Simulation summary

SrPbHf2O6 (#44) was studied in DFT-r2SCAN, where its energy above hull equals 14 meV/atom, its cohesive energy equals 6.64 eV/atom, its density equals 8.99 g/cm³ and its formation energy with spin-orbit coupling equals -3.166 eV/atom.